one Ne atom on free-standing monolayer h-BN with a six-atom hole (one ring) whose 6 rim atoms each carry one H was studied in transition-state theory on r2SCAN+rVV10 (remark: not checked against measurements; rough, by a factor of ten or more; no tunnelling), where its per-pore rate of crossing the membrane barrier as log₁₀(r/s⁻¹), from the free gas at 25 °C and 1 bar equals -5.4, its decadic logarithm of the pre-exponential factor for sheet penetration (s⁻¹ per opening, free-gas reference at 1 bar, 25 °C) equals 6.1, its per-pore rate of crossing the membrane barrier as log₁₀(r/s⁻¹), from the free gas at 400 °C and 1 bar equals 1.2 and its decadic logarithm of the pre-exponential factor for sheet penetration (s⁻¹ per opening, free-gas reference at 1 bar, 400 °C) equals 6.3. TaPd2 (Immm) was studied in LAK (remark: not checked against measurements), where its ρ₀λ product along a (constant mean free path approximation) equals 7.30 ×10⁻¹⁶ Ω m², its resistivity–mean free path product for transport along b, constant-λ approximation equals 8.23 ×10⁻¹⁶ Ω m², its ρλ along the c axis at constant λ equals 19.1 ×10⁻¹⁶ Ω m² and its direction-averaged ρ₀λ product (constant mean free path approximation) equals 9.65 ×10⁻¹⁶ Ω m². Within rev-vdW-DF2, Co(tmeda)(C2H4)Cl adsorbed on Al/Co-terminated CoAl(110) (tmeda: tetramethylethylenediamine) (remark: this method missed its lab check; a pose with a barely broken bond is lower; some starts fell apart, so it may be short-lived) is found to have a formation energy relative to Co(s), CH₄(g), NH₃(g), HCl(g) and H₂(g) of 5.20 eV. the gas-phase ligand exchange Ru(EtCp)2 + AlCl3 → Ru(EtCp)Cl + Al(EtCp)Cl2 was studied in r2SCAN-D4//ωB97X-D3(BJ) (remark: not checked against measurements), where its enthalpy change at 298 K from the separated reactants to the singlet activated complex of step 1 of 2 equals 32.9 kJ mol⁻¹. V_O in a TiN(001)/a-Al₂O₃/TiN(001) stack (interface 1, 2.2 Å from the electrode's outermost plane, site bonded to 3 Al and 1 Ti, 8.6×10¹³ /cm²) was studied in hybrid DFT (HSE06) (remark: one site in one model; includes a wider rearrangement of the stack; only its sign was checked against measurements), where its electron barrier shift (positive for an increase in effective work function) equals 0.06 eV. gaseous ZrClBr2 (name: dibromochlorozirconium) was studied in ωB97M-V//ωB97X-D3(BJ), where its proportion of Zr 4d character in the vertically ionised molecular orbital equals 72 %, its proportion of Zr 5s character in the vertically ionised molecular orbital equals 21 %, its proportion of the orbital vacated on vertical ionisation lying outside the occupied shells of the free atoms equals 6 % and its RMS radius of the orbital vacated by vertical ionization equals 1.5 angstrom. Within DFT (r2SCAN), S occupying Si sites at the coincidence-lattice interface of tetragonal MoSi₂(110) against N-terminated TiN(111) (substitution at the most open Si site, coverage one solute per 0.71 nm², 4 and 9 surface cells matched, relative rotation 0.1°, TiN strained 0.9% and 0.6%) (remark: not checked against measurements; an idealized interface, with no sites tried inside the TiN) is found to have a bulk-to-segregation-site energy difference for the solute, substitutional in bulk MoSi₂ as reference (negative = exothermic segregation) of -1.77 eV. Within RPBE on r2SCAN geometries, lithium at the tungsten position (LiW) in cubic tungsten mononitride (Pm3̄m) (remark: not checked against measurements) is found to have a dissolution energy of Li with elemental bulk Li and W as reference states of 1.39 eV. Within hybrid DFT (HSE06), platinum at an interstitial site (Ptᵢ) in alpha-gallium mononitride (net spin moment: 0 μB for charge +4, 1 μB for charge +3) (remark: one charge is never the lowest (negative U); the carrier changes its orbital on the way; from an extrapolated curve; such barriers missed their lab check, and real ones can be far lower) is found to have a classical barrier to electron trapping by the defect in charge state +4, from configuration-coordinate curves of 1.32 eV. Within HSE06 on r2SCAN geometries, an O atom (bonded to 2 In and 1 Ga at 1.81 to 2.13 Å) in amorphous In-Ga-O with In:Ga = 1:1 (pristine structure from quench run 2) (remark: such values missed their lab check; a learned potential made the glass) is found to have a ¹⁷O C_Q of 5.45 MHz. the reaction Al(CH3CH(CH2)CH3)Cl* → AlCl* + CH3CH(CH2)CH3* on Al-terminated Al3Ta(110) was studied in r2SCAN+rVV10//rev-vdW-DF2 (remark: this method puts whole depositions too far uphill), where its ΔE_rxn (species adsorbed separately) equals 0.79 eV. Within transition-state theory on optB88-vdW//r2SCAN+rVV10, Si3H8 adsorbed on methyl-terminated amorphous SiO₂ with residual OH (2.8 Si-CH₃ and 1.4 OH per nm²), a model of SiOCH (1.45 nm² slab cell, gas phase at 10 Pa) (remark: not checked against measurements; one patch of a glass that a learned potential made; the slab may have a lower form) is found to have a base-10 logarithm of the equilibrium fractional coverage of the intact adsorbate at 250 °C, without reactions of -6.5. the reaction Al(C2H5)3* + TiCpCl3* → Al(C2H5)3Cl* + TiCpCl2* on Al-terminated γ-TiAl(110) was studied in rev-vdW-DF2 (remark: this method missed its lab check; only an estimate, as no saddle converged), where its transition-state energy relative to the separately adsorbed reactants equals 0.29 eV. P21/c monoclinic Hf₀.₅Zr₀.₅O₂ with cation-site Y (3.12%) and anion-site H (1.56%) (unstressed, disorder represented by a single Zr₁₆Hf₁₅YO₆₃H quasirandom cell) was studied in hybrid DFT (HSE06) (remark: not checked against measurements), where its mean optical dielectric constant equals 4.38. zinc blende GaN doped with Hf on 6.25% of cation sites, charge-compensated by cation vacancies on 2.08% of cation sites (unstressed, disorder represented by a single Ga₄₄Hf₃N₄₈ quasirandom cell) was studied in r2SCAN+rVV10 (remark: not checked against measurements), where its lattice parameter a equals 4.519 angstrom. A Zn atom (bonded to 4 O; 3.23 Å from the defect) at an O vacancy (charge 0; the missing O was bonded to 1 In, 1 Ga and 1 Zn; nearest metals Ga at 1.4 Å, In at 1.8 Å, Zn at 2.4 Å, Zn at 3.2 Å and Zn at 3.3 Å) in non-crystalline In–Ga–Zn oxide with [In]:[Ga]:[Zn] = 1:1:2 was studied in LAK on r2SCAN geometries (remark: such values missed their lab check; a learned potential made the glass; the sign means little, as η is near 1), where its ⁶⁷Zn quadrupole coupling constant (C_Q) equals 31.0 MHz. gaseous SiF2(NEt2) (name: (diethylamido)difluorosilicon) was studied in ωB97M-V//ωB97X-D3(BJ), where its proportion of Si 3s character in the vertically ionised molecular orbital equals 27 %, its proportion of N 2p character in the vertically ionised molecular orbital equals 25 %, its proportion of Si 3p character in the vertically ionised molecular orbital equals 24 %, its proportion of F 2p character in the vertically ionised molecular orbital equals 10 %, its proportion of C 2p character in the vertically ionised molecular orbital equals 5 % and its proportion of the orbital vacated on vertical ionisation lying outside the occupied shells of the free atoms equals 6 %. An O atom (bonded to 1 In, 1 Ga and 1 Zn; 3.51 Å from the defect) at an O vacancy holding one H (charge -1; as H on metal; the missing O was bonded to 3 In; nearest metals In at 1.9 Å, In at 2.0 Å, In at 2.2 Å, Zn at 3.0 Å and In at 3.1 Å) in amorphous InGaZnO₄ was studied in DFT (r2SCAN) (remark: not checked against measurements; a learned potential made the glass; it may ionize in a larger cell; metals trap two of the electrons, and in HSE06 such forms are almost never as stable as charge +1; without the cell's charged background, about 0.2 eV higher per unit of positive charge; with the core hole its sign may differ), where its initial-state O 1s core-level binding energy shift relative to the O average in the defect-free film equals -0.36 eV and its initial-state O 1s core-level shift (CLS) from the same atom's binding energy in the pristine structure equals 0.12 eV. The carbon–arsenic complex (Cᵢ–As_Si) in 4H-carborundum (4H polytype, charge 0, spin 1/2, on the hexagonal site of Si, about Cs symmetry, nucleus: Si with 5 C at 1.85 to 2.16 Å, 2.16 Å from the atom with the most spin, mean of 2 alike) was studied in hybrid DFT (HSE06), where its spin density integrated over the atom's Voronoi cell equals 0.035 electrons, its PAW-sphere s spin population of the atom equals 0.004 electrons, its p contribution to the site's PAW-sphere spin magnetisation equals 0.001 electrons and its d-orbital spin population in the atom's PAW sphere equals 0.015 electrons. Within HSE06 on r2SCAN geometries, In₂O₃ (Ia-3) at a substitutional Cl doping level of 1.9×10²¹/cm³ (4.17% of O positions) (periodically repeated neutral dopants, lattice constants fixed at the undoped r2SCAN values, no SOC) (remark: not checked against measurements) is found to have a Fermi level relative to the conduction band minimum in the rigid-band model of the undoped host with the same number of electrons of 1.708 eV and a DOS(EF) of the pristine host under equivalent rigid-band electron doping of 2.3e+21 per eV per cm³. Carbon at an interstitial site (Cᵢ) in zinc-blende indium monophosphide (best-case growth conditions for incorporation, μ_C = 0 eV with the elemental standard state as zero) was studied in r2SCAN+rVV10 with HSE06 band edges (remark: a lower state may be missing; an unsure finite-size correction; not checked against measurements), where its ΔEf(q = +4) with the Fermi energy at the VBM equals 3.98 eV. The oxygen–hydrogen complex (Oᵢ–Hᵢ) in cubic diindium trioxide (charge 0, spin 1/2, about C1 symmetry, nucleus: O with 2 In at 2.13 to 2.18 Å and 1 O at 2.42 Å, part of the defect and with the most spin) was studied in DD-PBE0 on HSE06 geometries (remark: this charge is never the stable one), where its a_iso(¹⁷O) equals -37.4 MHz, its electron–nuclear dipolar coupling constant T for ¹⁷O (A∥ = A_iso + 2T) equals -118 MHz, its ¹⁷O CQ equals -13.8 MHz and its spin density integrated over the atom's Voronoi cell equals 0.781 electrons. The vacancy–fluorine complex (VAl–FO) in alpha-aluminum(III) oxide (R3̄c) (charge 0, spin 1, about C1 symmetry, nucleus: Al with 6 O at 1.82 to 1.98 Å, 1.93 Å from the atom with the most spin) was studied in r2SCAN on HSE06 geometries, where its ²⁷Al CQ equals 3.12 MHz and its spin density integrated over the atom's Voronoi cell equals -0.005 electrons. Within TASK, interstitial H near the interface of SiO2 on the polar faces of 4H-SiC (4.6 Å into the 4H-SiC from interface 1, the Si face, (0001), of 4H-SiC against SiO2, bonded to 1 C + 1 Si at charge +1, bonded to 3 Si at charge -1) (remark: one site in one model; shallow levels aren't counted; its depth differs with its charge) is found to have a stable charge state at the VBM of 4H-SiC of 1 e and a q(EF = EC), 4H-SiC of -1 e.